A C atom (bonded to 3 H and C; C-C 1.54 Å; one of 2 alike) of intact adsorbed AlEt3 on a-Al2O3 (7.2 F/nm²) (coverage 0.90 per nm²) was studied in HSE06 ΔSCF on r2SCAN+rVV10 geometries (remark: not checked against measurements; one small patch, and a learned potential made the glass; the surface is metastable, as it has a lower form; partly dissociated, with a bond stretched by over 18%; a bond of the surface opens), where its core-level C 1s binding-energy shift (relative to C bonded to 3 H and C in gaseous AlEt3) equals 0.05 eV. Within r2SCAN ΔSCF on r2SCAN+rVV10 geometries, a C atom (bonded to O and Co, and to Co of the surface) of intact adsorbed CoCp(CO)2 on pristine CoSi2(111) terminated by a complete Si–Co–Si triple layer (coverage 0.91 per nm²) (remark: not checked against measurements; partly dissociated, with a bond stretched by over 18%) is found to have a core-level C 1s binding-energy shift (relative to C bonded to O and Co in gaseous CoCp(CO)2, after adding the adsorbate-free surface's work function) of -1.78 eV, an initial-state part of the C 1s shift (relative to C bonded to O and Co in gaseous CoCp(CO)2, after adding the adsorbate-free surface's work function) of 1.18 eV and a final-state (screening) part of the C 1s shift (relative to C bonded to O and Co in gaseous CoCp(CO)2, after adding the adsorbate-free surface's work function) of -2.96 eV. A C atom (in C10H25HfN2O; bonded to 3 H and C; one of 5 alike) of the adsorbed product of the step O-Hf(NEtMe)3* + tBuOH → O-Hf(NEtMe)2(OtBu)* + HNEtMe (earlier: Hf(NEtMe)4 binds at O-H and loses NEtMe as HNEtMe) on hydroxylated α-cristobalite SiO2(101) (single silanols, 4.9 OH/nm²) (coverage 0.61 per nm²) was studied in PBEsol ΔSCF on r2SCAN+rVV10 geometries (remark: not checked against measurements; the product may have lower forms), where its core-level C 1s binding-energy shift (relative to C bonded to 3 H and C in gaseous tBuOH) equals -0.49 eV. A C atom (in C7H9Ru; bonded to 2 H and 2 C) of the adsorbed product of the step N-H* + Ru(EtCp)2 → N-Ru(EtCp)* + EtCpH on β-Si3N4(0001) slab terminated by 6.0 NH2 and 6.0 NH per square nanometer of surface (coverage 0.67 per nm²) was studied in PBEsol ΔSCF on r2SCAN+rVV10 geometries (remark: not checked against measurements; the product may have lower forms), where its core-level C 1s binding-energy shift (relative to C bonded to 2 H and 2 C in gaseous Ru(EtCp)2) equals -1.12 eV. Within PBEsol ΔSCF on r2SCAN+rVV10 geometries, a C atom (in C8H22MoN4; bonded to 3 H and N; one of 5 alike) of reacted Mo(NMe2)4 (split into C8H22MoN4 (on W) and 2 × H (on W)) on bare W(110) (coverage 0.88 per nm²) (remark: not checked against measurements; other products may be lower) is found to have a core-level C 1s binding-energy shift (relative to C bonded to 3 H and N in gaseous Mo(NMe2)4, after adding the adsorbate-free surface's work function) of -0.49 eV. Within PBEsol ΔSCF on r2SCAN+rVV10 geometries, a C atom (bonded to 2 O and C, and to O of the surface) of intact adsorbed acetic acid on bare monoclinic HfO2(001) (coverage 0.95 per nm²) (remark: not checked against measurements; the surface is metastable, as it has a lower form; at best metastable, as a reacted form is lower; a bond of the surface opens) is found to have a core-level C 1s binding-energy shift (relative to C bonded to 2 O and C in gaseous AcOH) of -0.08 eV. A C atom (bonded to 2 H and 2 C; one of 2 alike) of intact adsorbed BuNH2 on pristine TiN(100) (coverage 0.86 per nm²) was studied in PBEsol ΔSCF on r2SCAN+rVV10 geometries (remark: not checked against measurements; the hole is probably overscreened in this small cell), where its core-level C 1s binding-energy shift (relative to C bonded to 2 H and 2 C in gaseous BuNH2, 1.52 and 1.52 Å from its heavy neighbours, after adding the adsorbate-free surface's work function) equals -1.35 eV. Within HSE06 ΔSCF on r2SCAN+rVV10 geometries, a C atom (bonded to 2 O and C) of intact adsorbed acetic acid on OH-terminated amorphous InGaZnO4 (6.9 OH nm⁻²) (coverage 0.86 per nm²) (remark: not checked against measurements; one small patch, and a learned potential made the glass; the surface is metastable, as it has a lower form; less sure, as electrons probably drifted into a level that the hole pulls down) is found to have a core-level C 1s binding-energy shift (relative to C bonded to 2 O and C in gaseous AcOH) of -0.95 eV. A C atom (in C8H10O2Ru; bonded to O and Ru) of reacted tricarbonyl(2,3-dimethylbutadiene)ruthenium (split into C8H10O2Ru (on Mo and O) and CO (on Mo)) on Mo(110)-(2×1) with 0.5 ML of O in threefold hollow sites (coverage 0.89 per nm²) was studied in PBEsol ΔSCF on r2SCAN+rVV10 geometries (remark: not checked against measurements; other products may be lower), where its core-level C 1s binding-energy shift (relative to C bonded to O and Ru in gaseous Ru(dmbd)(CO)3, after adding the adsorbate-free surface's work function) equals -1.39 eV. Within r2SCAN ΔSCF on r2SCAN+rVV10 geometries, a C atom (in C6H6N; bonded to H and 2 C; one of 5 alike) of the adsorbed product of the step OH* + aniline → NHPh* + H2O on hydroxylated anatase TiO2(001), with 4.7 terminal OH per nm² (coverage 0.78 per nm²) (remark: not checked against measurements; the real surface's full reconstruction is left out; the product may have lower forms) is found to have a core-level C 1s binding-energy shift (relative to C bonded to H and 2 C in gaseous aniline, 1.39 and 1.40 Å from its heavy neighbours) of -0.61 eV, an initial-state part of the C 1s shift (relative to C bonded to H and 2 C in gaseous aniline, 1.39 and 1.40 Å from its heavy neighbours) of 0.78 eV and a final-state (screening) part of the C 1s shift (relative to C bonded to H and 2 C in gaseous aniline, 1.39 and 1.40 Å from its heavy neighbours) of -1.39 eV. A C atom (in C5H6F3O2; bonded to H, O and 2 C) of reacted trifluoroacetylacetone (enol) (turned into C5H6F3O2 (with H from the slab, on Si)) on H/Si(100)-(2×1) (1 ML, one H per dimer atom) (coverage 0.85 per nm²) was studied in PBEsol ΔSCF on r2SCAN+rVV10 geometries (remark: not checked against measurements; other products may be lower), where its core-level C 1s binding-energy shift (relative to C bonded to O and 2 C in gaseous Htfac, 1.24, 1.41 and 1.54 Å from its heavy neighbours) equals -1.93 eV. A C atom (bonded to H and 2 C, and to Si of the surface) of intact adsorbed pyrrole on bare C54-TiSi2(001) (coverage 0.64 per nm²) was studied in PBEsol ΔSCF on r2SCAN+rVV10 geometries (remark: not checked against measurements; the thin slab distorts; the surface is metastable, as it has a lower form), where its core-level C 1s binding-energy shift (relative to C bonded to H and 2 C in gaseous pyrrole, after adding the adsorbate-free surface's work function) equals -1.44 eV. A C atom (bonded to 2 H and 2 C; one of 2 alike) of intact adsorbed (benzene)(1,3-cyclohexadiene)ruthenium on Ru(0001) (clean surface) (coverage 0.99 per nm²) was studied in RPBE ΔSCF on r2SCAN+rVV10 geometries (remark: not checked against measurements; partly dissociated, with a bond stretched by over 18%; at best metastable, as a reacted form is lower; the hole is probably overscreened in this small cell; a charge-transfer final state, so the main line may lie higher), where its core-level C 1s binding-energy shift (relative to C bonded to 2 H and 2 C in gaseous Ru(C6H6)(chd), after adding the adsorbate-free surface's work function) equals 0.09 eV. Within PBEsol ΔSCF on r2SCAN+rVV10 geometries, a C atom (in C4H10NSi; bonded to 3 H and C; one of 2 alike) of reacted SiH3(NEt2) (split into C4H10NSi (on Ir) and 3 × H (on Ir)) on Ir(111) (clean surface) (coverage 0.98 per nm²) (remark: not checked against measurements; other products may be lower; the hole is probably overscreened in this small cell; a charge-transfer final state, so the main line may lie higher) is found to have a core-level C 1s binding-energy shift (relative to C bonded to 3 H and C in gaseous SiH3(NEt2), after adding the adsorbate-free surface's work function) of -0.28 eV. Within HSE06 ΔSCF on r2SCAN geometries, interstitial O next to interstitial O in 4H-SiC in P63mc (4H polytype, charge 0, on the C site with 4 Si at 1.88 to 1.90 Å, atom: C with 2 O at 1.40 to 1.42 Å and 2 Si at 1.85 Å, 1.4 Å from the defect) (remark: such values missed their lab check) is found to have a core-level C 1s binding-energy shift (relative to the same site in the perfect crystal) of 3.23 eV and a core-level C 1s binding-energy shift (relative to the mean over C's sites in the perfect crystal) of 3.20 eV. A C atom (bonded to 2 H, C and Al, and to Ni of the surface) of intact adsorbed AlEt3 on clean NiSi(010) slab (Miller indices referred to the Pnma cell with b shortest) (coverage 0.89 per nm²) was studied in RPBE ΔSCF on r2SCAN+rVV10 geometries (remark: not checked against measurements; the thin slab distorts; the surface is metastable, as it has a lower form; at best metastable, as a reacted form is lower), where its core-level C 1s binding-energy shift (relative to C bonded to 2 H, C and Al in gaseous AlEt3, after adding the adsorbate-free surface's work function) equals -1.06 eV. A C atom (bonded to 2 F and C, and to Cu of the surface; one of 2 alike) of intact adsorbed C2F4 on bare Cu(111) (coverage 1.14 per nm²) was studied in RPBE ΔSCF on r2SCAN+rVV10 geometries (remark: not checked against measurements), where its core-level C 1s binding-energy shift (relative to C bonded to 2 F and C in gaseous C2F4, after adding the adsorbate-free surface's work function) equals -4.64 eV. Within r2SCAN ΔSCF, a single vacancy neighboring a substitutional germanium impurity (VC–GeC) in cubic diamond (carbon) (charge -2, atom: C with 3 C at 1.51 to 1.53 Å and 1 Ge at 2.00 Å, 2.0 Å from the defect) (remark: such values missed their lab check) is found to have a core-level C 1s binding-energy shift (relative to the perfect crystal) of -3.57 eV, an initial-state part of the C 1s shift (relative to the perfect crystal) of -3.39 eV and a final-state (screening) part of the C 1s shift (relative to the perfect crystal) of -0.18 eV. Within r2SCAN ΔSCF on r2SCAN+rVV10 geometries, a C atom (bonded to 3 H and N; one of 4 alike) of intact adsorbed SiMe2(NMe2)2 on Rh(111) (clean surface) (coverage 1.01 per nm²) (remark: not checked against measurements) is found to have a core-level C 1s binding-energy shift (relative to C bonded to 3 H and N in gaseous SiMe2(NMe2)2, after adding the adsorbate-free surface's work function) of -0.16 eV, an initial-state part of the C 1s shift (relative to C bonded to 3 H and N in gaseous SiMe2(NMe2)2, after adding the adsorbate-free surface's work function) of 2.27 eV and a final-state (screening) part of the C 1s shift (relative to C bonded to 3 H and N in gaseous SiMe2(NMe2)2, after adding the adsorbate-free surface's work function) of -2.43 eV. A C atom (bonded to 4 Si at 1.83 to 2.06 Å; 1.8 Å from the defect's centre; 1.1 Å into the 4H-SiC from the interface at the Si face (0001) of 4H-SiC) at a Si dangling bond (backed by three C) (charge +1; 1.0 Å into the 4H-SiC from the interface at the Si face (0001) of 4H-SiC) in a stack of model 3 of SiO2 on polar 4H-SiC surfaces was studied in r2SCAN ΔSCF on HSE06 geometries (remark: atoms' shifts narrowly missed their lab check; one small model of the interface), where its core-level C 1s binding-energy shift (relative to the mean line inside the 4H-SiC without the defect) equals 1.38 eV. A C atom (in C2F3O2; bonded to 2 O and C) of the adsorbed product of the step OH* + CF3COOH → O2CCF3* + H2O on (111) facet of MgO, hydroxylated to 13.1 bridging OH per nm² (coverage 1.09 per nm²) was studied in HSE06 ΔSCF on r2SCAN+rVV10 geometries (remark: not checked against measurements; the product may have lower forms; less sure, as electrons probably drifted into a level that the hole pulls down), where its core-level C 1s binding-energy shift (relative to C bonded to 2 O and C in gaseous CF3COOH) equals -4.23 eV. A C atom (in C9H17N2Zr; bonded to 3 H and N; one of 4 alike) of the adsorbed product of the step O-H* + ZrCp(NMe2)3 → O-Zr(C5H5)(NMe2)2* + HNMe2 on hydroxylated hexagonal La2O3(0001), with 10.0 OH per nm² (coverage 0.83 per nm²) was studied in PBEsol ΔSCF on r2SCAN+rVV10 geometries (remark: not checked against measurements; one of several forms of this termination; the surface is metastable, as it has a lower form; the product may have lower forms; a little less sure, as it converged slowly), where its core-level C 1s binding-energy shift (relative to C bonded to 3 H and N in gaseous ZrCp(NMe2)3) equals -1.82 eV. A C atom (in C2H3O2; bonded to 2 O and C) of reacted acetic acid (split into C2H3O2 (on Zr) and H (on O)) on hydroxylated monoclinic ZrO2(-111), with 4.5 bridging OH per nm² (coverage 0.75 per nm²) was studied in HSE06 ΔSCF on r2SCAN+rVV10 geometries (remark: not checked against measurements; other products may be lower; less sure, as electrons probably drifted into a level that the hole pulls down), where its core-level C 1s binding-energy shift (relative to C bonded to 2 O and C in gaseous AcOH) equals -1.76 eV.